Simulation summary

gas-phase dissociative ionization e⁻ + MoO2Cl(OMe) → MoOCl(OMe) + O⁺ + 2 e⁻ by r²SCAN-D4//ωB97X-D3(BJ) (remark: not checked against measurements) => 0 K thermochemical threshold energy 20.33 eV
the gas-phase ion-pair formation e⁻ + AlF2I → AlFI⁺ + F⁻ + e⁻ by PBE0-D3(BJ)//ωB97X-D3(BJ) (remark: not checked against measurements) => 0 K thermochemical threshold energy 10.92 eV
gas-phase dissociative electron attachment e⁻ + VMe4 → VMe3⁻ + CH3 by CCSD(T)//ωB97X-D3(BJ) (remark: not checked against measurements; some of this molecule's thresholds have a large triples correction) => 0 K thermochemical threshold energy 1.29 eV
gas-phase dissociative ionization e⁻ + Si(iBu)F2 → Si(iBu)F⁺ + F + 2 e⁻ by PBE0-D3(BJ)//ωB97X-D3(BJ) (remark: not checked against measurements) => 0 K thermochemical threshold energy 13.16 eV
e + InHBr2 → H + InBr2+ + 2e (dissociative ionization, gas phase) by B2GP-PLYP-D3(BJ)//ωB97X-D3(BJ) (remark: not checked against measurements) => 0 K thermochemical threshold energy 10.45 eV
the gas-phase ion-pair formation e⁻ + IrCl2Br → IrClBr⁺ + Cl⁻ + e⁻ by B2GP-PLYP-D3(BJ)//ωB97X-D3(BJ) (remark: not checked against measurements; a ground state's spin is unsure) => 0 K thermochemical threshold energy 8.76 eV
gas-phase dissociative ionization e⁻ + InMe2I → InMe2 + I⁺ + 2 e⁻ by PBE0-D3(BJ)//ωB97X-D3(BJ) (remark: not checked against measurements) => 0 K thermochemical threshold energy 13.55 eV
the gas-phase dissociative ionization e⁻ + SnH2(tBu) → SnH2 + tBu⁺ + 2 e⁻ by PBE0-D3(BJ)//ωB97X-D3(BJ) (remark: not checked against measurements) => 0 K thermochemical threshold energy 8.04 eV
dissociative electron capture by gaseous PH2(CF3) to give PH(CF3)⁻ and atomic hydrogen by PBE0-D3(BJ)//ωB97X-D3(BJ) (remark: not checked against measurements) => 0 K thermochemical threshold energy 1.42 eV
gas-phase dissociative electron attachment e⁻ + Si(NMe2) → Si + NMe2⁻ by r²SCAN-D4//ωB97X-D3(BJ) (remark: not checked against measurements) => 0 K thermochemical threshold energy 3.40 eV
electron-induced heterolytic cleavage GeH3(SiH3) → GeH2(SiH3)⁺ + H⁻ in the gas phase by PBE0-D3(BJ)//ωB97X-D3(BJ) (remark: not checked against measurements) => 0 K thermochemical threshold energy 10.28 eV
the gas-phase ion-pair formation e⁻ + Ir(C2H4) → Ir⁻ + C2H4⁺ + e⁻ by PBE0-D3(BJ)//ωB97X-D3(BJ) (remark: not checked against measurements) => 0 K thermochemical threshold energy 10.84 eV